formula & system & theory & remark & ⁷¹Ga C_Q [MHz] \\
\hline
amorphous InGaZnO4 & Ga atom (bonded to 5 O; 3.97 Å from the defect) at an O vacancy (charge +2; the missing O was bonded to 2 In and 1 Ga; nearest metals Ga at 2.4 Å, In at 2.5 Å, In at 2.5 Å, Ga at 3.0 Å and Zn at 3.1 Å) & HSE06 on r²SCAN geometries & such values missed their lab check; a learned potential made the glass & -11.9 \\